First-principles data

1. Nb5AlSn2 (001) surface in No. 140: r2SCAN vacuum work function 3.85 eV
2. YPd5Al2 (116) surface in No. 139: r2SCAN vacuum work function 4.15 eV
3. CuAl2-type Cr2B (211) surface, ISPIN = 1: r2SCAN vacuum work function 4.91 eV; vs measured: Cr2B (phase not stated): work function = 2.58 eV (298 K)
4. HfVGe (110) surface in No. 139: r2SCAN vacuum work function 4.07 eV
5. Rh3CuAl2 (10-12) surface in No. 164: r2SCAN vacuum work function 4.84 eV
6. Y2Ag3 (112) surface in No. 139: r2SCAN vacuum work function 3.17 eV
7. Y12Pd6Al (411) surface in No. 204: r2SCAN vacuum work function 3.02 eV
8. Ta3GeC2 (10-10) surface in No. 194: r2SCAN vacuum work function 3.71 eV
9. Zr4Ga5 (411) surface in No. 139: r2SCAN vacuum work function 3.85 eV
10. YCu2Si2 in I4/mmm, (102) surface: PBEsol vacuum work function 3.68 eV
11. ZrTi3N (011) surface in No. 63: r2SCAN vacuum work function 3.86 eV
12. Sc8C2N3 (310) surface in No. 12: PBEsol vacuum work function 3.26 eV